{"compound": "InGaZnO4 with an amorphous structure", "system": "Zn atom (bonded to 5 O; 2.49 Å from the defect) at interstitial H (charge +1; as a hydroxyl; nearest metals Ga at 2.3 Å, Zn at 2.5 Å, Zn at 2.5 Å, In at 2.6 Å and Zn at 2.7 Å)", "method": "HSE06 on r²SCAN geometries", "remark": "such values missed their lab check; a learned potential made the glass", "⁶⁷Zn quadrupole coupling C_Q (eQV_zz/h) [MHz]": 22.8}